Computed values

When Mn on Ga's site in beta-Ga2O3 (C2/m) (octahedral Ga site, charge +1, 3 unpaired electrons, no free-carrier scattering, averaged over directions) is calculated with PBEsol (partly with r2SCAN force constants) + T-matrix and Boltzmann transport (remark: the same calculation in r2SCAN missed its lab check on dopants that give free carriers; the defect's scattering is probably a little low; leaves out scattering by the defect's spin or reorientation), the lattice thermal conductivity at 300 K (1e17 defects/cm³) is 17.0 W/(m K), the lattice thermal conductivity at 300 K (1e18 defects/cm³) is 17.0 W/(m K), the lattice thermal conductivity at 300 K (1e19 defects/cm³) is 16.9 W/(m K), the lattice thermal conductivity at 300 K (1e20 defects/cm³) is 16.2 W/(m K) and the lattice thermal conductivity at 300 K (1e21 defects/cm³) is 12.4 W/(m K).
We ran HSE06 (partly with r2SCAN force constants) + T-matrix and Boltzmann transport on the Cu(i) defect in C (No. 227) (net charge -2, 1 unpaired e⁻, 1E20 defects/cc, free-carrier scattering omitted) (remark: the same calculation in r2SCAN missed its lab check on dopants that give free carriers; leaves out scattering by the defect's spin or reorientation; from a small supercell, whose images affect the defect strongly) and found that its lattice thermal conductivity at 300 K (with only the defect's force-constant change, as if it had no mass) is 596 W/(m K).
We ran PBEsol (partly with r2SCAN force constants) + T-matrix and Boltzmann transport on Fe on Si's site in 3C-SiC (F-43m) (charge +2, 2 unpaired electrons, no free-carrier scattering, 1e20 defects/cm³) (remark: the same calculation in r2SCAN missed its lab check on dopants that give free carriers; the defect's scattering is probably a little low; leaves out scattering by the defect's spin or reorientation; may not be converged in the phonon mesh; from a small supercell, whose images affect the defect strongly) and found that its lattice thermal conductivity at 300 K (with only the defect's force-constant change) is 321 W/(m K).
We ran HSE06 (partly with r2SCAN force constants) + T-matrix and Boltzmann transport on the Au(In) defect in ZnInGaO4 (No. 160) (ordered approximant, 1×10²⁶ neutral defects/m³) (remark: the same calculation in r2SCAN missed its lab check; the real, disordered material conducts heat much less well) and found that its lattice thermal conductivity at 300 K (perpendicular to c) is 23.7 W/(m K) and its lattice thermal conductivity at 300 K (along c) is 15.9 W/(m K).
We ran r2SCAN + T-matrix and Boltzmann transport on the Cu(Ga) defect in zincblende GaSb (defect charge -2, carrier-phonon scattering not included) (remark: this method missed its lab check on dopants that give free carriers; the defect's scattering is probably a little low) and found that its lattice thermal conductivity at 300 K (1e17 defects/cm³) is 36.2 W/(m K), its lattice thermal conductivity at 300 K (1e18 defects/cm³) is 36.2 W/(m K), its lattice thermal conductivity at 300 K (1e19 defects/cm³) is 35.4 W/(m K), its lattice thermal conductivity at 300 K (1e20 defects/cm³) is 30.1 W/(m K) and its lattice thermal conductivity at 300 K (1e21 defects/cm³) is 16.6 W/(m K).
When the P(i) defect in baddeleyite-type HfO2 (defects of charge +3 at 1×10²⁰ cm⁻³, no scattering by free electrons or holes, mean over crystal directions) is calculated with r2SCAN + T-matrix and Boltzmann transport (remark: this method missed its lab check on dopants that give free carriers; the defect's scattering is probably a little low; the host's anharmonic force constants fit less well than usual), the lattice thermal conductivity at 300 K (free paths limited by boundaries to 20 nm) is 4.24 W/(m K), the lattice thermal conductivity at 300 K (free paths limited by boundaries to 100 nm) is 6.20 W/(m K) and the lattice thermal conductivity at 300 K (free paths limited by boundaries to 1000 nm) is 8.58 W/(m K).